Calculated properties

When lanthanum palladium arsenide (LaPd₂As₂) (space group Fmmm, no. 69) is calculated with DFT (PBEsol), the bulk modulus is 119 GPa. When HfAl2 (space group P6/mmm) is calculated with PET-OMat-S (machine-learned potential), the bulk modulus is 110 GPa. When B1 Cu3 S4 (space group I4̄2m, no. 121) is calculated with DFT (PBEsol), the bulk modulus is 109 GPa. We ran DFT (PBEsol) on zirconium orthogermanate (ZrGeO₄) (space group I4₁/amd, no. 141) and found that its bulk modulus is 205 GPa. Experiment gives ZrGeO4 (I41/a) a bulk modulus of 238 GPa.